formula & symmetry & case & theory & remark & result \\
\hline
Ba2LaPaO6 & P21/c & - & r2SCAN & - & formation enthalpy -3.57 eV per atom \\
Fe$_{4}$O$_{5}$F$_{3}$ & Pc & - & r2SCAN+U & - & conduction-band effective mass 12.00 m_e \\
RhAu$_{2}$Sn$_{4}$ & C2/m & - & r2SCAN & - & formation enthalpy -0.24 eV per atom \\
LaSc$_{3}$Te$_{6}$ & P2$_{1}$/m & - & r2SCAN shifted to the HSE06 gap with spin–orbit coupling & - & computed absorption onset relative to the band gap 0.04 eV; absorption threshold for vertical transitions at α = 10 μm⁻¹ 1.75 eV; direct optical absorption coefficient α at λ = 589 nm 21 per μm; limiting efficiency of a 0.5-micrometre-thick solar cell based on the direct absorption spectrum 7.6 % \\
Ni2Au2In & P4/mbm & - & r2SCAN & - & ρλ product along the least favorable axis 17.3 ×10⁻¹⁶ Ω m² \\
BaLaPd$_{2}$Sn$_{4}$ & Amm2 & - & r2SCAN & - & stiffness coefficient c$_{11}$ 117 GPa; stiffness coefficient c$_{12}$ 35.0 GPa; stiffness coefficient c$_{13}$ 65.3 GPa; stiffness coefficient c$_{22}$ 93.2 GPa; stiffness coefficient c$_{23}$ 51.9 GPa; stiffness coefficient c$_{33}$ 106 GPa \\
double perovskite Sm$_{2}$CoMnO$_{6}$ & - & - & r2SCAN+U & - & shear modulus 80.9 GPa; modulus of elasticity in tension 212 GPa; Poisson ratio 0.31; ρ 7.46 g/cm³; bulk modulus 183 GPa; A^U 0.24 \\
MgFeRhO$_{4}$ & P4$_{1}$22 & - & HSE06 & - & computed direct band gap 2.61 eV \\
Sc$_{2}$AlGe$_{2}$ & C2/m & - & r2SCAN & - & cell volume per atom 18.4 Å^3/atom \\
GdZnSbO & P4/nmm & 155Gd Mössbauer spectrum & r2SCAN & - & Gd isomer shift relative to the SmPd$_{3}$ source 0.56 mm/s; quadrupole coupling eQV_zz at the Gd site 8.17 mm/s; V$_{zz}$(Gd) 18.6 ×10²¹ V/m²; EFG asymmetry parameter η at the Gd site 0.00 \\
C$_{12}$H$_{10}$O$_{2}$S$_{2}$ & P2$_{1}$/c & - & HSE06 & - & computed band gap 2.67 eV \\
Th$_{2}$Pd & I4/mcm & - & r2SCAN & metallic, and in good metals electrons carry most of the heat & κ$_{e}$ (Wiedemann–Franz, 300 K) 14 W/m-K; Pugh's ductility index (B/G) 4.22; v$_{l}$ 3.09 km/s; transverse sound velocity 1.31 km/s; v$_{m}$ 1.48 km/s; θ$_{Debye}$ 148 K; minimum lattice thermal conductivity κ$_{min}$ 0.36 W/m-K \\
TaNiPtCu & I-4m2 & - & r2SCAN & - & total DOS at the Fermi energy calculated with SOC 0.43 per eV per atom; cohesive energy with SOC 5.71 eV per atom \\
BaCaCrF$_{7}$ & P2/c & - & r2SCAN+U & - & stiffness coefficient c$_{46}$ 1.7 GPa \\
Y$_{4}$Rh$_{3}$Au & P4/mmm & - & r2SCAN & - & electronic density of states at the Fermi level N(E$_{F}$) 0.59 per eV per atom \\
Sc$_{3}$Ag$_{4}$Si$_{4}$ & Immm & - & r2SCAN & - & mean Bader effective charge Q$_{B}$ of Sc 1.58 e; mean Bader effective charge Q$_{B}$ of Ag -0.55 e; mean Bader effective charge Q$_{B}$ of Si -0.63 e \\
CsLuW$_{2}$O$_{8}$ & P2/c & - & r2SCAN & - & stiffness coefficient c$_{11}$ 50.1 GPa; stiffness coefficient c$_{12}$ 31.9 GPa; stiffness coefficient c$_{13}$ 7.4 GPa; stiffness coefficient c$_{22}$ 157 GPa; stiffness coefficient c$_{23}$ 41.2 GPa; stiffness coefficient c$_{33}$ 111 GPa \\
CuGa$_{5}$S$_{8}$ & C2 & - & r2SCAN & - & c-axis electron effective mass 0.21 m_e; electron effective mass m$_{e}$* along the b direction 0.31 m_e; m$_{e}$* along a 0.32 m_e \\
AgInBr$_{4}$ & P$\bar{4}$2c & - & r2SCAN+rVV10 & - & conduction-band effective mass 0.42 m_e \\
Ti$_{6}$VSb$_{2}$ & P$\bar{6}$2m & - & r2SCAN & - & mean Bader effective charge Q$_{B}$ of Ti 0.91 e; mean Bader effective charge Q$_{B}$ of V -1.86 e; mean Bader effective charge Q$_{B}$ of Sb -1.79 e \\
YPt7P2 & I4/mmm & - & r2SCAN & - & real part of the dielectric function at 633 nm 6.2; absorptive part ε$_{2}$ of the complex permittivity for 633 nm light 24 \\
ZrTaGa & Fmmm & - & r2SCAN & - & mean Bader effective charge Q$_{B}$ of Zr 1.16 e; mean Bader effective charge Q$_{B}$ of Ta 0.14 e; mean Bader effective charge Q$_{B}$ of Ga -1.30 e \\
LiScCr$_{2}$O$_{8}$ & I$\bar{4}$m2 & - & r2SCAN & - & computed band gap 2.09 eV \\
TiMnCo2Pt2Al2 & P-4m2 & - & r2SCAN & - & plasma frequency ω$_{p}$ 3.38 eV; √⟨v_F²⟩ 4.84 ×10⁵ m/s; interconnect figure of merit ρλ 22.2 ×10⁻¹⁶ Ω m²; lowest Drude plasma frequency 3.06 eV; largest principal value of ω$_{p}$ 3.54 eV; resistivity × MFP along the best axis 21.3 ×10⁻¹⁶ Ω m² \\